DFT results

Sc₂Te (I4/mmm), +1.5% biaxial strain in the (001) plane | r²SCAN | lowest optical phonon at the zone centre (negative if imaginary): 86.77 cm⁻¹
Al₃In₂As₃P₂ (R3m) | GGA-PBEsol | lowest optical phonon at the zone centre (negative if imaginary): 40.61 cm⁻¹